Calculated properties

crystal  space group  system  functional  remark  result
monoclinic WSnSe4  Cm  -  vdW-DF3-opt2  doubtful: it includes the strain energy of another functional's geometry  enthalpy of formation -0.20 eV/atom
L12 PdCu3  Pm-3m  +2% uniaxial strain along [001], other dimensions held  EAM (force field)  -  E_strained − E_unstrained 2.115 meV atom⁻¹; uniaxial stress σ (positive in tension) 2.638 GPa